First-principles data

AsBaF in Cmcm
functional: PET-MAD-S 1.6 (machine-learned potential)
bulk elastic modulus: 45 GPa

AgCd2Sc in Fm-3m
functional: SevenNet-l3i5 (machine-learned potential)
bulk elastic modulus: 69 GPa

AuInSeTe in P1
functional: PET-OMAD-S (machine-learned potential)
bulk elastic modulus: 25 GPa

LaHfRh2 in P4/mmm
functional: HISS
bulk elastic modulus: 134 GPa

AgAlGa4S8 in P-42m
functional: SevenNet-l3i5+D3(BJ) (machine-learned potential)
bulk elastic modulus: 42 GPa

KLaLi2P2 in P-3m1
functional: PET-OMat-S+D3(BJ) (machine-learned potential)
bulk elastic modulus: 40 GPa

In2Ga3AsBi4 in R3m
functional: PET-OMat-S+D3(BJ) (machine-learned potential)
bulk elastic modulus: 40 GPa

K2HgGeSe4 in I-42m
functional: PET-OMAD-S (machine-learned potential)
bulk elastic modulus: 22 GPa

Ag2AsBa2Sb in P-6m2
functional: DFT-PBEsol
bulk elastic modulus: 48 GPa

AsPd2SiSr in I4mm
functional: SevenNet-0 (machine-learned potential)
bulk elastic modulus: 96 GPa

Mo4NbSi in Amm2
functional: DFT-PBEsol
bulk elastic modulus: 246 GPa

CrPbRu2 in R-3m
functional: DFT-PBEsol
bulk elastic modulus: 212 GPa

NiPd2PtV8 in C2/m
functional: PET-OMat-S (machine-learned potential)
bulk elastic modulus: 196 GPa

ordered Ge0.75Si0.25O2 in C2/m
functional: PET-OMAD-S (machine-learned potential)
bulk elastic modulus: 236 GPa

Pd6SnPb in Fm-3m
functional: DFT-PBEsol
bulk elastic modulus: 169 GPa

AlCZr3 in Pm-3m
functional: HISS
bulk elastic modulus: 153 GPa

Al3Rh in Cmcm
functional: PET-OMat-S (machine-learned potential)
bulk elastic modulus: 111 GPa

GaB4P4Sb in Imm2
functional: PET-OMAD-S (machine-learned potential)
bulk elastic modulus: 129 GPa

BiOSbSr4 in I4mm
functional: DFT-PBEsol
bulk elastic modulus: 40 GPa

BaSrMgAs2 in Cmc21
functional: SG4
bulk elastic modulus: 40 GPa

C2WZr2 in R3m
functional: PET-OMat-S (machine-learned potential)
bulk elastic modulus: 208 GPa

Al2LaMgPt2 in P-3m1
functional: DFT-HSE06
bulk elastic modulus: 101 GPa

Mo3Ta4 in P6/mmm
functional: SevenNet-l3i5 (machine-learned potential)
bulk elastic modulus: 230 GPa

Cl6MnNa2Sn in R3
functional: HISS
bulk elastic modulus: 30 GPa